DFT results

monoclinic Co-Ni-Pt compound CoNi$_{4}$Pt$_{3}$ [C2/m] / DFT (r2SCAN) / mean Bader charge on cobalt atoms: 0.40 e / mean Bader charge on nickel atoms: 0.24 e / mean Bader charge on platinum atoms: -0.45 e